Compound; System; Theory; Remark; Result
a-Ga-Zn-O (Ga:Zn = 2:1) containing an H_i defect; 168-atom model no. 8; r²SCAN; "a learned potential made the glass; the activation energy is too high, to judge by measurements"; long-range migration barrier from the lowest-energy site, charge state +1 1.32 eV
interstitial H in amorphous InGaZnO4 (cooled at 270 K/ps); 168-atom sample no. 7; HISS; "a learned potential made the glass; the activation energy is too high, to judge by measurements"; long-range migration barrier from the lowest-energy site, charge state +1 1.55 eV
amorphous indium gallium zinc oxide (In:Ga:Zn = 3:2:1 in atomic ratio) with interstitial hydrogen; 174-atom model no. 5; DD-PBE0; "a learned potential made the glass; the activation energy is too high, to judge by measurements"; long-range migration barrier from the lowest-energy site, charge state +1 1.02 eV
a-Ga-Zn-O (Ga:Zn = 5:1) containing an H_i defect; 174-atom model no. 3; HISS; "a learned potential made the glass; the activation energy is too high, to judge by measurements"; long-range migration barrier from the lowest-energy site, charge state +1 1.57 eV
oxygen vacancy in amorphous In–Zn–O (In:Zn = 5:1); sample-averaged; HSE06 (relaxed in HSE06); "a learned potential made the glass; not checked against measurements"; long-range migration barrier from the lowest-energy site, charge state +2 1.18 eV
a-Ga-Zn-O (Ga:Zn = 1:5) containing an H_i defect; 150-atom model no. 6; HISS; "a learned potential made the glass; the activation energy is too high, to judge by measurements"; long-range migration barrier from the lowest-energy site, charge state +1 1.62 eV
interstitial H in amorphous In-Ga-Zn oxide (In:Ga:Zn = 4:2:3); 168-atom sample no. 3; HSE; "a learned potential made the glass; the activation energy is too high, to judge by measurements; corrected for the glass's own relaxation"; long-range migration barrier from the lowest-energy site, charge state +1 1.44 eV
amorphous indium gallium zinc oxide (In:Ga:Zn = 10:1:1 in atomic ratio) with interstitial hydrogen; 177-atom model no. 7; HSE; "a learned potential made the glass; the activation energy is too high, to judge by measurements"; long-range migration barrier from the lowest-energy site, charge state +1 1.45 eV
a-In-Zn-O (In:Zn = 1:1) containing an H_i defect; 162-atom model no. 1; HISS; "a learned potential made the glass; the activation energy is too high, to judge by measurements"; long-range migration barrier from the lowest-energy site, charge state +1 1.30 eV
O-site vacancy in amorphous quaternary In–Ga–Zn–O, In:Ga:Zn = 3:1:2; 168-atom model no. 4; HSE; "a learned potential made the glass; not checked against measurements; corrected for the glass's own relaxation"; long-range migration barrier from the lowest-energy site, charge state +2 1.76 eV
an O vacancy in amorphous Ga-Zn oxide (Ga:Zn = 1:1); 162-atom sample no. 5; DD-PBE0; "a learned potential made the glass; not checked against measurements; the highest saddle's energy is only estimated; a lower path may be missing"; long-range migration barrier from the lowest-energy site, charge state +2 1.76 eV
oxygen vacancy in amorphous In–Zn–O (In:Zn = 1:2); 156-atom model no. 3; HSE; "a learned potential made the glass; not checked against measurements"; long-range migration barrier from the lowest-energy site, charge state +2 1.36 eV